Computed values

crystal  system  theory  remark  result
the gas-phase dissociative electron attachment e⁻ + SbFBr2 → SbBr2 + F⁻  -  B2GP-PLYP-D3(BJ)//ωB97X-D3(BJ)  not checked against measurements  thermochemical threshold energy at 0 K 1.14 eV
Ru(0001) with 4.0×10¹⁴ F/cm² on its terrace  etch step *RuF + *F → RuF2(g) (the Ru is an adatom, and takes F from the terrace), cell area 1.01 nm²  transition-state theory on r2SCAN+rVV10  not checked against measurements; the products lie above the transition state  log10 of the rate constant of crossing the barrier in s⁻¹ (25 °C) 3.4; log10 of the rate constant of crossing the barrier in s⁻¹ (250 °C) 7.3; log10 of the rate constant of crossing the barrier in s⁻¹ (600 °C) 9.4